DFT results

Task: estimate the HSE06 hybrid DFT result for AlC2Nb4P in P-6m2, hexagonal.
Answer: electronic DOS in a window of about ±0.2 eV centered on the Fermi energy 0.316 states/eV per atom

Q: What does r2SCAN meta-GGA give for a neutral V_Ni center in NiO6Sr2Ta in I4/m, tetragonal (40-atom supercell, elemental reference states)?
A: The ΔEf is 6.06 eV.